a-InGaZnO (In:Ga:Zn = 1:4:1), O atom (bonded to 3 Ga; 2.87 Å from the defect) at an O vacancy (charge +2; the missing O was bonded to 3 Ga; nearest metals Ga at 2.4 Å, Ga at 2.7 Å, Ga at 2.9 Å, Ga at 3.3 Å and Ga at 3.5 Å) by LAK on r2SCAN geometries (remark: such values missed their lab check; a learned potential made the glass) -> quadrupole coupling C_Q of ¹⁷O 4.33 MHz
a-InGaZnO (In:Ga:Zn = 2:1:3), O atom (neighbours Ga at 1.87 Å (which has 4 O), Zn at 2.00 Å (4 O), Zn at 2.01 Å (4 O), In at 2.23 Å (3 O); 3.14 Å from the defect) at an O vacancy holding one H (charge -1; as H on metal; the missing O was bonded to 2 In and 2 Zn; nearest metals Zn at 1.8 Å, Zn at 1.9 Å, In at 2.4 Å, In at 3.1 Å and Zn at 3.5 Å) by HSE06 on r2SCAN geometries (remark: such values missed their lab check; a learned potential made the glass; the structure isn't a minimum in HSE06; it may ionize in a larger cell; metals trap two of the electrons, and in HSE06 such forms are almost never as stable as charge +1) -> quadrupole coupling C_Q of ¹⁷O -2.39 MHz, field-gradient asymmetry η 0.59
amorphous ternary oxide containing indium and gallium in a mole ratio of 3 to 1, O atom (bonded to 3 In and 1 Ga at 1.92 to 2.49 Å), defect-free quenched configuration #8 by LAK on r2SCAN geometries (remark: such values missed their lab check; a learned potential made the glass) -> quadrupole coupling C_Q of ¹⁷O 2.51 MHz
amorphous ternary oxide containing indium and zinc in a mole ratio of 2 to 1, O atom (bonded to 3 In and 1 Zn; 3.75 Å from the defect) at interstitial H (charge -1; as a hydroxyl; nearest metals In at 2.4 Å, In at 2.7 Å, In at 2.7 Å, In at 2.8 Å and Zn at 2.8 Å) by LAK on r2SCAN geometries (remark: such values missed their lab check; a learned potential made the glass; the structure isn't a minimum in HSE06; it may ionize in a larger cell; metals trap two of the electrons, and in HSE06 such forms are almost never as stable as charge +1) -> quadrupole coupling C_Q of ¹⁷O 1.50 MHz
amorphous ternary oxide containing gallium and zinc in a mole ratio of 5 to 1, O atom (bonded to 2 Ga and 1 Zn; 3.88 Å from the defect) at interstitial H (charge -1; as a hydroxyl; nearest metals Ga at 2.3 Å, Ga at 2.4 Å, Ga at 2.6 Å, Zn at 2.7 Å and Ga at 3.1 Å) by LAK on r2SCAN geometries (remark: such values missed their lab check; a learned potential made the glass; metals trap two of the electrons) -> quadrupole coupling C_Q of ¹⁷O 5.45 MHz
amorphous In-Ga-Zn oxide (In:Ga:Zn = 1:2:1), O atom (bonded to 3 Ga and 1 Zn at 1.87 to 2.28 Å), defect-free, quenched sample 7 by LAK on r2SCAN geometries (remark: such values missed their lab check; a learned potential made the glass) -> quadrupole coupling C_Q of ¹⁷O 3.05 MHz
amorphous ternary oxide containing indium and gallium in a mole ratio of 2 to 1, O atom (bonded to 2 In and 1 Ga; 3.23 Å from the defect) at interstitial H (charge +1; as a hydroxyl; nearest metals In at 2.3 Å, In at 2.5 Å, In at 2.8 Å, In at 2.8 Å and In at 2.8 Å) by LAK on r2SCAN geometries (remark: such values missed their lab check; a learned potential made the glass) -> quadrupole coupling C_Q of ¹⁷O 3.40 MHz
a-InGaZnO (In:Ga:Zn = 2:1:1), O atom (bonded to 1 In and 2 Ga; 2.79 Å from the defect) at an O vacancy with one H 2.6 Å away (charge -1; as H on metal; the missing O was bonded to 1 In, 1 Ga and 2 Zn; the metals nearest to the vacant site are Ga at 1.6 Å, In at 1.7 Å, Zn at 2.2 Å, Zn at 2.3 Å and Zn at 3.6 Å) by r2SCAN meta-GGA (remark: such values missed their lab check; a learned potential made the glass; metals trap two of the electrons, and in HSE06 such forms are almost never as stable as charge +1) -> quadrupole coupling C_Q of ¹⁷O 3.91 MHz, field-gradient asymmetry η 0.87
amorphous In-Ga-Zn oxide (In:Ga:Zn = 1:1:2), O atom (bonded to 1 In, 1 Ga and 1 Zn; 3.61 Å from the defect) at an O vacancy (charge 0; the missing O was bonded to 2 Ga and 1 Zn; nearest metals Zn at 1.5 Å, Ga at 1.8 Å, Ga at 2.1 Å, Zn at 3.1 Å and Zn at 3.3 Å) by r2SCAN meta-GGA (remark: such values missed their lab check; a learned potential made the glass; includes a lasting rearrangement of the glass) -> quadrupole coupling C_Q of ¹⁷O -3.77 MHz, field-gradient asymmetry η 0.87
amorphous In-Zn oxide (In:Zn = 1:1), O atom (bonded to 3 In and 1 Zn; 3.98 Å from the defect) at interstitial H (charge +1; as a hydroxyl; nearest metals Zn at 2.5 Å, Zn at 2.5 Å, In at 2.7 Å, In at 3.0 Å and In at 3.0 Å) by HSE06 on r2SCAN geometries (remark: such values missed their lab check; a learned potential made the glass; the sign means little, as η is near 1) -> quadrupole coupling C_Q of ¹⁷O -1.22 MHz
amorphous ternary oxide containing indium and gallium in a mole ratio of 1 to 2, O atom (bonded to 3 Ga; to 1 In and 3 Ga without the defect; 2.49 Å from the defect) at an O vacancy (charge +2; the missing O was bonded to 1 In and 2 Ga; nearest metals Ga at 2.0 Å, Ga at 2.3 Å, In at 2.5 Å, Ga at 2.9 Å and Ga at 3.1 Å) by r2SCAN meta-GGA (remark: such values missed their lab check; a learned potential made the glass) -> quadrupole coupling C_Q of ¹⁷O 4.82 MHz, field-gradient asymmetry η 0.48
a-InGaZnO (In:Ga:Zn = 3:2:1), O atom (bonded to 4 In; 3.11 Å from the defect) at interstitial H (charge +1; as a hydroxyl; nearest metals In at 2.6 Å, In at 2.7 Å, In at 2.7 Å, Ga at 2.8 Å and In at 3.0 Å) by LAK on r2SCAN geometries (remark: such values missed their lab check; a learned potential made the glass) -> quadrupole coupling C_Q of ¹⁷O -2.16 MHz